First-principles data

Formula  Case  Functional  Shortest non-bonded adsorbate Zr to surface H distance [angstrom]  Largest change in zirconium-chlorine bond length on adsorption [angstrom]
ZrCl4 adsorbed on α-cristobalite SiO2(101) with 4.9 Si-CH3 per nm²  coverage 0.61 per nm², intact  r2SCAN+rVV10  2.84  0.012